First-principles data

Mg2Zn3Se4Te (space group R3m), under uniaxial strain of -1.2% in the [1-100] direction; SevenNet-l3i5 (machine-learned potential); lowest ω_opt(Γ) (< 0 if imaginary): 28.22 cm^-1